{"compound": "Ba2SnGe2", "space_group": "Cmmm", "method": "DFT-r2SCAN", "wavelength (dip in reflectance) [nm]": 650, "reflectance (dip in reflectance) [%]": 39}
{"compound": "RbK3In2Cl6", "space_group": "C2/m", "method": "r2SCAN+rVV10", "energy of formation [eV per atom]": -1.82}